DFT results

compound  method  ε_d [eV]  min. ΔE_ex with the 2nd layer [eV]  overpotential for ORR [V]  HER overpotential [V]
Rh(111)-supported Cu3Rh overlayer (strain −1%)  VASP (RPBE)  -1.97  0.24  1.30  0.20